{"compound": "beta-CoGa", "method": "r2SCAN, for the best-conducting or the mean polarisation", "remark": "above a zero of ε1 at 1.49 eV that is too damped to count", "energy of the lowest plasmon for the best-conducting or the mean polarisation [eV]": 18.56}
{"compound": "Ga7Hf8N8S2Cl4", "space_group": "P-3, No. 147", "system": "wavelength: 633, thickness: 10", "method": "r2SCAN+rVV10, for the best-conducting or the mean polarisation", "energy of the lowest plasmon for the best-conducting or the mean polarisation [eV]": 3.08}